La6PtS5 (space group C2/m) by r2SCAN+rVV10 => states at Fermi level with spin-orbit coupling 0.46 per eV per atom, cohesive energy with spin-orbit coupling 6.05 eV/atom
Cl7Mo3S (space group P3m1) by r2SCAN+U+rVV10 => Curie Weiss temperature -125 K